Simulation summary

Q: What does DFT-PBEsol give for the (10-10) face of hexagonal HfNiGa [P-62m] (11.8 Å thick)?
A: The E_vac − EF is 4.08 eV.

Task: estimate the rMS-RPBEl result for a neutral P-on-Fe antisite in hexagonal MnFeP [P-62m] (27-atom cell, from the pure elements) (remark: doubtful: it includes the strain energy of another functional's geometry).
Answer: formation enthalpy 3.71 eV

Task: estimate the SOGGA result for a tungsten-for-tantalum substitution in tetragonal ScGe2TaO8 [I-4] (1 of 4 replaced) (remark: doubtful: it includes the strain energy of another functional's geometry).
Answer: substitution energy 3.82 eV

Task: estimate the DFT-r2SCAN result for a neutral Fe vacancy in Mn2FeSi [I4/mmm] (32-atom cell) (remark: doubtful: the cells may differ in a second way, such as a distortion that only some of them made, so their differences needn't come from the stated change).
Answer: average displacement of first-nearest-neighbor atoms away from the defect site -0.206 Å and maximum displacement of a host atom from its unrelaxed position 0.296 Å

Task: estimate the HISS+SOC result for the (100) face of tetragonal La2ScGe2 [P4/mbm] (14.9 Å thick) (remark: doubtful: it includes the strain energy of another functional's geometry).
Answer: γ_surf 1.33 J/m2

Q: What does DFT-r2SCAN give for a neutral missing arsenic atom (site 1 of 2) in triclinic Ga5PAs2Sb2 [P1] (periodic cell with 30 atoms)?
A: The average displacement of first-nearest-neighbor atoms away from the defect site is -0.318 Å and the maximum displacement of a host atom from its unrelaxed position is 1.411 Å.

Task: estimate the DFT-r2SCAN result for the (100) face of tetragonal SrAuP [I41md] (8.5 Å thick).
Answer: average distance from each atom to its closest neighbor 2.634 Å, slab thickness between the outermost nuclei 6.609 Å and minimum interatomic distance 2.333 Å

Task: estimate the DFT-HSE06 result for tetragonal HfMo2Ga2 [P4/mbm].
Answer: DOS near EF (about ±0.2 eV) 0.196 states/eV per atom

Q: What does DFT-r2SCAN give for Sc3Hf [Pmmn]?
A: The V/N is 23.9 Å3/atom.

Task: estimate the DFT-HSE06 result for a selenium-for-oxygen substitution in zircon-type ZrSiO4 (1 of 32 replaced).
Answer: lattice parameter a 6.694 Å, lattice constant c 6.025 Å, mean shortest interatomic distance from the doping site 2.098 Å and change in cell volume per atom 3.321 %

Task: estimate the DFT (LDA) result for a neutral interstitial nitrogen atom in cubic Sc6ZrS8 [Fm-3m] (30-atom cell, chemical potentials of the pure elements) (remark: doubtful: it includes the strain energy of another functional's geometry).
Answer: formation enthalpy 0.69 eV

Q: What does DFT-HSE06 give for the (100) face of tetragonal HfVGe [P4/nmm] (14.6 Å thick)?
A: The E_vac − EF is 4.14 eV.

Q: What does HLE17 give for trigonal Mg2PbS3 [P-3m1]?
A: The average electron effective mass is 0.53 m₀.

Task: estimate the DFT-r2SCAN result for tetragonal Cu3AlTe4 [I-42m].
Answer: heat of formation -0.25 eV per atom

Q: What does DFT-PBEsol give for a niobium-for-hafnium substitution (14-fold site) in tetragonal Hf5Fe2Au [I4/mcm] (1 of 20 replaced)?
A: The substitution energy is 0.61 eV.

Q: What does DFT-r2SCAN give for tetragonal Ti2VGe2 [P4/mbm]?
A: The heat of formation is -0.61 eV per atom.

Task: estimate the optB88-vdW result for InGaAl3As5 [Cm].
Answer: theoretical largest energy gap near the Fermi level 1.041 eV and theoretical energy gap between occupied and unoccupied states 1.041 eV

Q: What does BEEF-vdW give for a neutral B interstitial in W3CoB3 [Cmcm] (42-atom cell, from the pure elements) (remark: doubtful: it includes the strain energy of another functional's geometry)?
A: The formation enthalpy is 4.04 eV.

Task: estimate the DFT-r2SCAN result for monoclinic Ti4TaAl5 [P2/m].
Answer: lattice parameter a 6.944 Å, unit-cell parameter b 2.817 Å, lattice constant c 8.628 Å, crystal density 5.218 g/cc, average distance from each atom to its closest neighbor 2.808 Å and conventional unit-cell parameter β 107.0 deg

Task: estimate the HSE06+D3 result for monoclinic ZrS3 [P21/m].
Answer: theoretical smallest direct gap 2.039 eV
Measurements on it find a smallest direct gap of 2.57 eV (ZrSe3 type, single crystal, E perpendicular to b, optical absorption).

Q: What does DFT-r2SCAN give for the (100) surface of Pd2AsTe [P21/c] (8.1 Å film)?
A: The γ_surf is 0.28 J/m2.

Task: estimate the DFT-r2SCAN result for orthorhombic CaMnOS [Cmc21] (remark: not the ground state).
Answer: net magnetic moment μ 1.25 μB per atom

Q: What does DFT-r2SCAN give for a neutral interstitial copper atom in cubic Fr2AgF6 [Fm-3m] (36-atom cell, chemical potentials of the pure elements) (remark: doubtful: the cells may be in different spin or electronic states, so their differences needn't come from the stated change)?
A: The formation enthalpy is -7.36 eV.

Task: estimate the DFT-r2SCAN result for monoclinic Li3SbNi2O6 [C2/m].
Answer: net magnetic moment μ 0.33 μB per atom

Task: estimate the DFT (LDA) result for a tellurium-for-arsenic substitution in tetragonal ordered In0.75Al0.25As [I-42m] (1 of 16 replaced).
Answer: theoretical energy gap between occupied and unoccupied states 0.000 eV

Q: What does PBEsol+D3 give for the (100) face of orthorhombic InGa2As2Sb [Imm2] (4.2 Å thick)?
A: The electron affinity is 3.62 eV.

Q: What does DFT-PBEsol give for In substituting for Nb (7-fold site) in Nb3B4 [C2/m] (1 in 15)?
A: The DOS near EF (about ±0.4 eV) is 0.272 states/eV per atom.

Task: estimate the DFT-r2SCAN result for monoclinic MgHf4S8 [C2/m].
Answer: lattice parameter a 12.44 Å, unit-cell parameter b 7.197 Å and lattice constant c 8.750 Å

Q: What does DFT-PBEsol give for a chromium-for-cobalt substitution (site 2 of 2) in triclinic Co2B2O5 [P-1] (1 of 8 replaced)?
A: The total spin magnetic moment of the cell is 23 μB.

Q: What does DFT-r2SCAN give for a nitrogen-for-carbon substitution (next to 3 Ta and 3 Ti) in trigonal Ti2TaAlC2 [P-3m1] (1 of 16 replaced)?
A: The DOS near EF (about ±0.4 eV) is 0.324 states/eV per atom.

Task: estimate the DFT-PBEsol result for hexagonal MgYAl [P63/mmc].
Answer: DOS near EF (about ±0.2 eV) 0.332 states/eV per atom

Task: estimate the r2SCAN+D3(BJ) result for trigonal Hf2SnS6 [P-31m].
Answer: theoretical band gap 0.78 eV